hydroxylated (0001) surface of hexagonal La₂O₃ with 10.0 OH groups per nm², surface O atom (bonded to 2 La, and to Ta of the adsorbate; 0.1 Å below the adsorbate-free surface's top heavy atom) beside the adsorbed product of the step O-H* + Ta(NtBu)(NEt2)3 → O-Ta(NtBu)(NEt2)2* + HNEt2, coverage 0.83 per nm²; r²SCAN+rVV10 (remark: one of several forms of this termination; the surface is metastable, as it has a lower form; the product may have lower forms); smallest bonded O–La distance: 2.47 angstrom; max. O-La bond distance: 2.54 angstrom; interatomic distance of the O-Ta bond (substrate to adsorbate): 1.92 angstrom
CH3CH2OH adsorbed on Mo(110) precovered with 2.9 (CH3)3CN per nm², 1.75 nm² cell; r²SCAN+rVV10//rev-vdW-DF2 (remark: the same calculation in rev-vdW-DF2 missed its lab check on clean surfaces); E_ad (negative = bound): -0.76 eV
OsAl (No. 221), interstitial He (Heᵢ) diffusion, at the highest saddle for diffusion in three dimensions, He next to 1 Os and 2 Al; r2SCAN; partial charge on helium from Bader analysis: -0.18 e; V_Bader(He): 3.6 Å3
cubic boron monoarsenide, interstitial H atom (Hᵢ), net spin 0 μB at charge +1 and 1 μB at charge 0; r2SCAN; generalized coordinate change ΔQ, charge states +1/0: 1.33 amu^½ Å; max. atomic displacement, +1/0: 0.29 angstrom
the reaction SiH4* → SiH3* + H* on Ni/Si-terminated NiSi(111) precovered with 8.6 CO per nm², 1.16 nm² cell; RPBE//rev-vdW-DF2 (remark: the surface itself rearranges; the layer rearranges into a higher form than its reference, and a lower one may exist; the barrier may be too low, as DFT didn't follow the whole path; the clean surface's value is doubtful; it binds differently on the clean surface); ΔΔE_TS (covered − clean, each vs. gas phase): 1.53 eV
PF₃-precovered (3.3 nm⁻²) Al/Co-terminated CoAl(110) with AlH₃(N(CH₃)₃) adsorbed, 0.91 nm² cell; rev-vdW-DF2; Bader charge on the adsorbate (net): 0.46 e; ΔΦ (after minus before adsorption): -1.91 eV; highest adsorbate normal-mode frequency (harmonic approximation): 3107 cm^-1
second TS of NH₃-promoted hydrolytic Si–Ge bond scission in aqueous SiH(GeH₃)(OH)-GeH₃ (a molecular model of SiGe), 3 further explicit waters, etchant at 1 mol/L, associative path; at this point: Si-Ge breaks; ωB97M-V/SMD//B3LYP-D4; Si-Ge Wiberg bond order (bond to the leaving group): 0.29; net atomic charge of the silicon centre from intrinsic atomic orbitals: 1.16 e; partial charge on the leaving germanium from intrinsic atomic orbital analysis: -0.31 e
TiAlN₂ (No. 141), Sb replacing Al (SbAl), an ordered alloy; RPBE on r²SCAN geometries (remark: not checked against measurements); heat of solution of antimony (references: bulk Sb and bulk Al): 7.03 eV
bare InAs(110), etch step PF3(g) → F (on 1 In) + PF2 (on 1 As) (PF3 breaking its P-F bond), 1.57 nm² cell; r²SCAN+rVV10 (remark: the saddle may be that of another motion); scissile F–P bond length in the transition structure: 2.56 angstrom
β-Si₃N₄(10-10) (NH₂: 4.5 nm⁻², NH: 4.5 nm⁻²), etch step (*N)2SiF2 + HF(g) → (*N)SiF3 + *NH (HF breaking the Si-N back bond, with a neighbouring group of the surface as the proton's relay; once the site has reacted with 1 HF), 1.32 nm² cell; HSE06-D3(BJ)//r²SCAN+rVV10 (remark: r2SCAN+rVV10 missed its lab check on barriers); forward barrier from the adsorbed state: 1.53 eV; ΔE_TS vs. isolated reactants: 0.66 eV; backward activation energy E_a,b: 1.68 eV
hexagonal boron nitride, vacancy–Si defect pair (VB–SiB), at the measured lattice, charge -3, spin 1/2, about C1 symmetry, nucleus: N with 2 B at 1.44 to 1.57 Å and 1 Si at 1.69 Å, part of the defect, 1.69 Å from the atom with the most spin; r²SCAN on HSE06 geometries (remark: in a test radical the isotropic part was over 25% off the all-electron value); a_iso(¹⁴N): 26.7 MHz; dipolar hyperfine coupling T of ¹⁴N (A∥ = A_iso + 2T): 4.38 MHz
inverse spinel dizinc stannate (No. 91), F replacing O (FO), on the 8d site with 3 Zn + 1 Sn neighbours at a mean 2.04 Å, with the pure elements as reservoirs; HSE06 (remark: not checked against measurements); formation energy ΔE_f with the Fermi level at the center of the bandgap: -1.84 eV; favored charge state for the Fermi level at the gap center: 1 e; energy of formation for net charge +1 with the electron chemical potential at the VBM: -3.50 eV
SrO-terminated tetragonal SrTiO₃ (001), bare before modification, with 0.8 O/nm² substituted by 2 F each, reaction O(surface) + 2 HF(g) → 2 F(surface) + H2O(g), 1.21 nm² cell; rev-vdW-DF2//r²SCAN+rVV10 (remark: not checked against measurements); average reaction energy from zero to this coverage: -2.58 eV
hydroxylated monoclinic (-111) HfO₂ with surface densities of 2.3 × 10¹⁴ cm⁻² terminal OH, 2.3 × 10¹⁴ cm⁻² bridging OH and 2.3 × 10¹⁴ cm⁻² H₂O, C atom (bonded to H, N and C; one of 2 alike) of intact adsorbed pyridine, coverage 0.76 per nm²; r²SCAN ΔSCF on r²SCAN+rVV10 geometries (remark: its lab check passed, but had no case like this); C 1s BE (vs. E_vac of the adsorbate-free surface, one-point calibration to experiment): 291.06 eV
amorphous In-Ga-Zn-O (In:Ga:Zn = 3:2:1), O atom (bonded to 2 In and 2 Ga at 1.94 to 2.46 Å), defect-free, quenched sample 3; r²SCAN with semicore states (remark: such values missed their lab check; a learned potential made the glass); oxygen-17 quadrupolar coupling C_Q: 4.90 MHz
amorphous InGaO_x (In/Ga = 2/1), In atom (bonded to 5 O at 2.04 to 2.21 Å), defect-free, quenched sample 6; LAK on r²SCAN geometries (remark: such values missed their lab check, which had only other elements; a learned potential made the glass); C_Q(¹¹⁵In): 232 MHz
interstitial hydrogen near the SiO₂/Si(111) heterointerface, 0.8 Å into the Si from interface 1, bonded to 2 Si at charge +1, bonded to 1 Si at charge -1; HSE06 (remark: one site in one model); M_tot (spin) for charge state +1: 0.00 μB; nearest-neighbour distance of the H atom (H–Si), q = +1: 1.606 angstrom; net atomic charge on the H atom from IAO population analysis, charge state +1: -0.14 e
the aqueous conversion of [Cu(H2P2O7)(H2O)2]⁻ (distorted T-shaped, singlet, ligand bound by 1 phosphoryl O, protonated at phosphoryl O ×2) to [Cu(H2P2O7)(H2O)]⁻ (T-shaped, singlet, ligand bound by 2 phosphoryl O, protonated at phosphoryl O ×2), balanced by liquid water; ligand, in any protonation state: pyrophosphate; r²SCAN-D4/SMD//B3LYP-D4 with no outer waters (remark: not checked against measurements); change in standard Gibbs free energy at 25 °C: -4.7 kJ mol⁻¹
reactant complex of the gas-phase protolysis MoH2(EtCp)2 + HCOOH → MoH(EtCp)2(HCOO) + H2, singlet; ωB97X-D3(BJ); entropy minus the summed entropies of the isolated reactants, all at 1 bar and 298 K: -160.2 J/(mol K); net Hirshfeld charge on the first reactant moiety: 0.08 e
pristine tetragonal W₂N (001), isostructural with β-Mo₂N, ordered monolayer of the amine C12H27N (R-NH2 → RNH2*, R = dodecyl), 5.46 molecules per nm², 1 per cell; optB88-vdW on rev-vdW-DF2 geometries (remark: not checked against measurements; the uncoated surface has a lower, rebuilt form); monolayer formation energy per molecule from the uncoated substrate and the vapor (negative values favorable): -2.60 eV
N-doped monoclinic Hf₀.₅Zr₀.₅O₂ (P21/c) with N on 3.12% of anion sites and charge-compensating vacancies on 1.56% of O sites, clamped to the polar phase's (001) plane at -2% biaxial strain, in its own lowest orientation, one quasi-random Hf16Zr16O61N2 cell; LDA (remark: not checked against measurements); min(a_pc, b_pc, c_pc): 4.899 angstrom; pseudocubic lattice parameter b_pc, with a_pc ≤ b_pc ≤ c_pc: 5.090 angstrom; pseudocubic long-axis length: 5.323 angstrom
CH₃CHOH adsorbed on the MeCp-precovered Ir(111) surface (1.9 MeCp/nm²), 1.61 nm² cell; RPBE//rev-vdW-DF2 (remark: the same calculation in rev-vdW-DF2 missed its lab check on clean surfaces; the clean surface's cell may differ in width); change in adsorbate binding energy from the clean surface (positive = weakened, negative = strengthened): 0.30 eV
amorphous SiO2 with 4.1 OH per nm², reaction O-H* + O-Co(iPr-amd)* → (O)2Co* + HiPr-amd (later ligand exchange; following O-H* + Co(iPr-amd)2 → O-Co(iPr-amd)* + HiPr-amd; the grafted Co is bonded to one O of the surface; iPr-amd = N,N'-diisopropylacetamidinato), 1.45 nm² cell; rev-vdW-DF2//r²SCAN+rVV10 (remark: not checked against measurements; its electronic state is in doubt; may be largely strain; one patch of a glass that a learned potential made; the initial surface has a lower form; the reference surface isn't in its lowest form); reaction energy with products at infinite separation: 1.41 eV; reaction energy to the adsorbed products, before desorption: -0.66 eV
IGZO (No. 160), Mn replacing Ga (MnGa), ordered model, neutral, 4 unpaired electrons; PBEsol; minimum principal value of the onsite force-constant tensor Φ_ii of the manganese atom: 14.1 eV/Å²; on-site force constant of Mn along the intermediate principal axis: 14.1 eV/Å²; Mn self-force constant along the stiffest principal axis: 22.5 eV/Å²
3C-SiC (F-43m) with V on 6.25% of the Si sites (3.0×10²¹ cm⁻³), periodic array of neutral dopants, at the undoped r2SCAN lattice, site symmetry -42m, no spin-orbit coupling; LAK on r²SCAN geometries (remark: not checked against measurements; another form is close in energy, and other methods may prefer it); CBM weight on V: 16 %; energy of the minority-spin conduction band edge relative to the majority-spin edge: 0.050 eV
clean alpha-Al₂O₃ (0001), band of the rock of CH3 bonded to N (the 4th highest in wavenumber of 4 such; 5 modes per cell) at the reacting site after the step SiMe2(NMe2)2 → SiMe2(NMe2)* + NMe2*, 1.4 nm² cell; rev-vdW-DF2 (remark: such values missed their lab check in r2SCAN+rVV10; other bonds also changed, which the equation doesn't show; the product may have lower forms); intensity-weighted centroid of the harmonic frequencies: 1092 cm^-1
pristine Ru(0001), band of the in-plane vibration of H bonded to three Ru (the higher in wavenumber of 2 such; one mode per cell) at the reacting site after the step NMe2* → MeN=CH2* + H* (earlier: NMe2 is adsorbed alone), 1.0 nm² cell; r²SCAN+rVV10 (remark: such values missed their lab check in r2SCAN+rVV10; the product may have lower forms); harmonic vibrational wavenumber ν̃: 866 cm^-1; harmonic band position after H → D exchange: 614 cm^-1
amorphous In-Ga-Zn-O (In:Ga:Zn = 3:1:2), O atom (bonded to 1 In, 1 Ga and 2 Zn; 2.99 Å from the defect) at an O vacancy (charge 0; the missing O was bonded to 1 In and 2 Zn; nearest metals Zn at 1.7 Å, Zn at 1.8 Å, In at 1.8 Å, In at 3.2 Å and Ga at 3.5 Å); HSE06 on r²SCAN geometries (remark: such values missed their lab check; a learned potential made the glass; the sign means little, as η is near 1); oxygen-17 quadrupolar coupling C_Q: 2.39 MHz
zincblende aluminum monophosphide (No. 216), interstitial F atom (Fᵢ), charge -1, no free-carrier scattering, 1e20 defects/cm³; r²SCAN + T-matrix and Boltzmann transport (remark: this method missed its lab check on dopants that give free carriers; the defect's scattering is probably a little low; rough, as an atom is too loosely held to be harmonic); lattice thermal conductivity at 300 K with a boundary scattering length of 20 nm: 10.5 W/(m K); lattice thermal conductivity at 300 K with a boundary scattering length of 100 nm: 20.2 W/(m K); lattice thermal conductivity at 300 K with a boundary scattering length of 1000 nm: 31.8 W/(m K)
HfCp2Cl2 adsorbed on Si-terminated HfSi(210) (axes b < c < a); detailed balance with unit sticking on r²SCAN+rVV10//rev-vdW-DF2 (remark: the same calculation in rev-vdW-DF2 missed its lab check on binding energies); desorption rate constant at 200 °C, log10(k/s⁻¹): -3.5; desorption rate constant at 300 °C, log10(k/s⁻¹): 0.2; desorption rate constant at 400 °C, log10(k/s⁻¹): 2.8
reaction HI* → H* + I* on Si-terminated PtSi(011) (axes b < a < c) precovered with 6.3 I per nm², 1.58 nm² cell; RPBE//rev-vdW-DF2 (remark: the surface itself rearranges; the clean surface's value is doubtful); ΔΔE_TS (covered − clean, each vs. gas phase): 1.55 eV
intermediate of the proton-transfer (protolysis) reaction Ta(OH)₂I₃ + H₂O → Ta(OH)₃I₂ + HI in the gas phase, singlet, whose only reacting bonds are the old H-O and the new Ta-O; PBE0-D3(BJ)//ωB97X-D3(BJ) (remark: not checked against measurements); enthalpy relative to the separated reactants at 298 K: -25.8 kJ mol⁻¹